Computed values

| compound | symmetry | system | theory | mean transverse strain [%] |
|---|---|---|---|---|
| Ta2Mo2CN3 | P3m1 | +0.5% uniaxial deformation along [0001] | r2SCAN | -0.120 |